NaPb3Ta2O9 (P-3m1)
functional: MACE-MPA-0 (machine-learned potential)
lowest optical phonon at the zone centre (negative if imaginary): -135.4 cm⁻¹

DyHO2 (P2_1/m), on the lattice of SmHO2
functional: HSE06
net moment: 1.25 μB/atom

AgPtCuAl5 (P4mm)
functional: SCAN
remark: doubtful: it includes the strain energy of another functional's geometry
energy of formation: -0.38 eV/atom

Hf3Zr2VN6 (P3m1)
functional: r2SCAN
elastic constant C33: 567.3 GPa
elastic constant C44: 101.4 GPa
Poisson's ratio (Hill average): 0.270
longitudinal speed of sound in a polycrystal: 6.670 km/s
transverse speed of sound in a polycrystal: 3.744 km/s
elastic Debye temperature: 553.0 K

SnS (stannous sulfide) (Cmcm), on the lattice of ZnS
functional: r2SCAN+rVV10
mean distance to the nearest neighbour: 2.595 Å
mean distance from the Sn site to its 5 nearest neighbours: 2.638 Å

Na2MoOCl5 (I4mm)
functional: HSE06
calculated band gap: 2.71 eV

Nb6PdGa (Pm-3)
functional: LAK
density of states within about 0.2 eV of the Fermi level: 1.415 states/eV per atom

Zr2CoZn (P4/mmm)
functional: PET-OMat-S (machine-learned potential)
remark: not the ground state
elastic constant C44: 0.97 GPa
Poisson's ratio (Hill average): 0.446

Fe2BiNbO6 (R3)
functional: PBEsol+U+SOC
net moment: 0.80 μB/atom

Mo2WTe6 (C2/m)
functional: LDA
remark: doubtful: it includes the strain energy of another functional's geometry
energy of formation: -0.06 eV/atom

CdHfO3 (R32), R3 order with 12% unlike pairs
functional: B3LYP
calculated band gap: 2.69 eV

CaLi4As2 (R-3m)
functional: PBEsol
hole mass (harmonic mean over directions): 0.320 m_e

AlBN2 (Pmm2), at 8 GPa
functional: rev-vdW-DF2
hole mass (harmonic mean over directions): 1.218 m_e

Ga4NP2As (Pmm2), on the lattice of Al4NP2As
functional: r2SCAN0
calculated smallest direct gap: 1.996 eV

Pt6CdAl (P4/mmm)
functional: PET-OMat-S (machine-learned potential)
energy of formation: -0.44 eV/atom

CaZrPb2O6 (F-43m)
functional: SCAN
onset of strong absorption (10 per μm): 3.791 eV
reflectance at 589 nm: 17.35 %
refractive index at 589 nm: 2.428
extinction coefficient at 589 nm: 0.000
refractive index at 193 nm: 2.116
extinction coefficient at 193 nm: 1.361

Zn2Si2As3Sb (C2)
functional: PBEsol
energy of formation: -0.09 eV/atom

NiGeO3 (R32)
functional: AM05
largest spin moment on one atom: 1.534 μB

TaSn (P6_3/mmc)
functional: PBEsol
remark: doubtful
mean Fermi velocity: 2.914 10⁵ m/s

Si2CGe (Cm), +0.75% biaxial strain in the (001) plane
functional: PBEsol
density of states within about 0.4 eV of the Fermi level: 0.144 states/eV per atom
energy relative to the unstrained cell: 1.025 meV/atom
mean in-plane stress, positive in tension: 1.553 GPa

SrMgSn2O6 (R3)
functional: r2SCAN
calculated smallest direct gap: 3.263 eV

Sn2ZrS3Te3 (P3m1), +1.6% uniaxial strain along [11-20]
functional: r2SCAN
density of states within about 0.2 eV of the Fermi level: 0.192 states/eV per atom

C6Cl6 (perchlorobenzene) (P2_1/c)
functional: rVV10
mean electron mass: 0.75 m_e

MoPF6 (R-3)
functional: MACE-MPA-0 (machine-learned potential)
remark: doubtful: it relaxed to a cell whose proportions differ from the given one's by over 8%
elastic constant C44: 29.12 GPa
Poisson's ratio (Hill average): 0.225
longitudinal speed of sound in a polycrystal: 4.836 km/s
transverse speed of sound in a polycrystal: 2.880 km/s
elastic Debye temperature: 372.1 K